Simulation summary

Ba4Pd3Ag in Pmm2 by r²SCAN -> imaginary dielectric function ε_2 (interband only) at 3 eV 10, imaginary dielectric function ε_2 (interband only) at 5 eV 3.1